DFT results

| crystal | case | method | remark | segregation energy ΔE_seg from a bulk Cu substitutional site (negative if bound) [eV] |
|---|---|---|---|---|
| Nb at the Σ5 symmetric tilt grain boundary on the (210) plane with [001] tilt axis in fcc Cu | substituting for Cu 1.7 Å from the boundary plane, one solute atom per 0.86 nm² | r²SCAN | this method missed its lab check | -0.67 |